Computed values

HSE06 on r2SCAN geometries gives a Zn atom (bonded to 4 O at 1.92 to 2.01 Å) in low-density amorphous InGaZnO<sub>4</sub> (4.75 g/cm³) (pristine, quenched model 6) (remark: such values missed their lab check; a learned potential made the glass) a C_Q (e²qQ/h) of ⁶⁷Zn of 24.8 MHz.